DFT results

Task: estimate the AM05 result for a neutral Ag vacancy (10-fold site) in Ag5Ge2O6 [P-31m] (39-atom cell).
Answer: density of states within about 0.4 eV of the Fermi energy 0.127 states/eV per atom

Q: What does MS2 give for ScNi4Cu [F-43m]?
A: The density of states within about 0.4 eV of the Fermi energy is 0.830 states/eV per atom.